Computed values

TaNbPd6 (P-6m2) was studied in LDA (remark: doubtful: it includes the strain energy of another functional's geometry), where its alloy formation enthalpy from the P63/mmc parent compounds NbPd₃ and TaPd₃ equals -0.237 meV/atom.